compound  symmetry  method  remark  bulk elastic modulus [GPa]  measured
HfW2TiO8  Imm2  PET-OMAD-S (machine-learned potential)  -  243  -
cubic BaF2  -  HSE  -  58  bulk modulus = 57.8 GPa (frankdicksonite, single crystal, 298 K, adiabatic)
Sc3Rh intermetallic  Pnma  GGA-PBEsol  -  78  -
ordered Zn0.75Hg0.25Se0.5Te0.5  Cm  Stillinger-Weber (force field)  -  62  -
GeC3  P-4m2  PET-OMAD-S (machine-learned potential)  -  263  -
HfNb2CN2  I4mm  GGA-PBEsol  -  297  -
Ti3Ru intermetallic  Fm-3m  GGA-PBEsol  -  143  -
MgPt5Al2 intermetallic  I4/mmm  EAM (force field)  doubtful: it relaxed to a cell whose proportions differ from the given one's by over 8%  212  -